| Crystal | System | Method | Bond length C-W (at the defect) [Å] |
|---|---|---|---|
| c-In2O3 | C_O-W_In, C1 geometry, q = +1 | HSE06 at r2SCAN's lattice | 1.815 |